At the DFT (r2SCAN) level, CoNiCu2 [R3m, No. 160] shows a volume of 11.1 Å³/atom. At the DFT (r2SCAN) level, Sr3WN4 [C2/c, No. 15] shows a hole mass (at 14° from a) of 8.3 m_e, a hole mass (along b) of 19 m_e and a hole mass (at 14° from the normal to the ab plane) of 20 m_e. At the r2SCAN+rVV10 level, HgCd2Cl6 [C2/m, No. 12] shows a formation energy of -1.22 eV/atom. At the DFT (r2SCAN) level, AgZn5Ga2 [I4/mmm] shows a formation energy of 0.07 eV/atom. According to r2SCAN shifted to the HSE06 gap, PaVSiO6 [P312, No. 149] has a refractive index at long wavelengths of 2.13, an electronic permittivity of 4.52, a refractive index at 589 nm of 2.21, a birefringence at long wavelengths of 0.009, a birefringence at 589 nm of 0.023 and a Abbe number of 14. At the r2SCAN+U level, Li2Mn3CrO8 [C2/m, No. 12] shows an electron density of states mass of 0.58 m_e, an effective density of conduction states at 300 K of 1.1e+19 per cm³, a distance to the next conduction band of its spin of 0.34 eV, a distance to the conduction bottom of the other spin of 0.75 eV, a hole mass of 2.3 m_e and a hole density of states mass of 2.2 m_e. According to DFT (r2SCAN), Ba2CuIrO6 [I4/m, No. 87] has an elastic constant (C11) of 265 GPa, an elastic constant (C12) of 82.7 GPa, an elastic constant (C13) of 96.1 GPa, an elastic constant (C33) of 117 GPa, an elastic constant (C44) of 58.5 GPa and an elastic constant (C66) of 50.0 GPa. At the DFT (r2SCAN) level, Sr2(BO3)Br [P-3m1, No. 164] shows a shear modulus of 29.8 GPa, a Young's modulus of 75.7 GPa, a Poisson ratio of 0.27, a density of 4.11 g/cm³, a hydrostatic bulk modulus of 50.8 GPa and a universal anisotropy index of 0.80. According to DFT (r2SCAN), MnMoN2 [Pbcm, No. 57] has a mean field temperature of 878 K, a Curie Weiss temperature of -1530 K, a magnon bandwidth of 106 meV, a fastest magnon speed of 31 km/s and a slowest magnon speed of 14 km/s. At the DFT (r2SCAN) level, Cu2HfS3 [P21/m] shows a formation energy of -1.03 eV/atom. According to r2SCAN+rVV10, CmH2I [R-3m, No. 166] has a band centre from the valence band top (filled shells, I 5p) of -2.43 eV. At the DFT (r2SCAN) level, Y2FeSi2 [C2/m, No. 12] shows a states at the Fermi level per eV per atom of its element (Y 4d) of 0.51, a states at the Fermi level per eV per atom of its element (Fe 3d) of 0.65 and a states at the Fermi level per eV per atom of its element (Si 3p) of 0.12. According to DFT (r2SCAN), Ca3Mg2In4 [C2/m, No. 12] has a states at the Fermi level of 0.32 per eV per atom. At the DFT (r2SCAN) level, MnRh6Al5 [Cmmm, No. 65] (remark: metallic, and in good metals electrons carry most of the heat) shows a bulk over shear modulus of 1.80, a longitudinal sound speed of 6.58 km/s, a transverse sound speed of 3.72 km/s, a mean sound speed of 4.14 km/s, a Debye temperature of 519 K and a minimum lattice thermal conductivity of 1.4 W/(m K). At the DFT (r2SCAN) level, Mg4ZrPt15 [P4/mmm, No. 123] shows an electrons per atom (filled shells, Zr 4d) of 3.0, a band centre from the Fermi level (filled shells, Zr 4d) of -3.66 eV, an electrons per atom (filled shells, Pt 5d) of 9.0 and a band centre from the Fermi level (filled shells, Pt 5d) of -3.35 eV. According to r2SCAN+rVV10 shifted to the HSE06 gap, lizardite (Mg3Si2O5(OH)4) [P31m, No. 157] has a refractive index at 589 nm (across c) of 1.54 and a refractive index at 589 nm (along c) of 1.57. When Mg3Si2O5(OH)4 (chrysotile) is measured, the refractive index is 1.54 (at 589 nm). When Mg3Si2O5(OH)4 (serpentine) is measured, the refractive index is 1.555 (at 589 nm, aggregate mean).